First-principles data

SnPb3Ge8 (Cm)
functional: r²SCAN
K_0: 50 GPa

AlB2-type CrB2 (P6/mmm)
functional: OFR2
heat of formation: -0.31 eV per atom
observed: formation enthalpy = -125.5 kJ/mol (hexagonal, 298 K)